With RPBE//rev-vdW-DF2, we obtain for AlBr$_2$Cl* → AlBr$_2$* + Cl* on the Al-terminated Al$_3$Ta(110) surface (remark: no saddle was found on the path) an energy barrier of the proposed pathway from the adsorbed reactant of 0.31 eV and a highest energy on the proposed pathway, relative to the vapor-phase reactant of -1.17 eV.